DFT results

With MACE-MPA-0 (machine-learned potential), we obtain for Cd2In2AlGaO8 (R3m) (remark: doubtful: the cell and its end members may not have kept one structure) an enthalpy of mixing ΔH$_{mix}$ from the R3m end members CdInAlO$_4$ and CdInGaO$_4$ of 1.588 meV per atom.
With PW91, we obtain for the (100) surface of TiVO4 (P-421m) (4.6 Å film) an E$_{vac}$ − E$_F$ of 5.10 eV.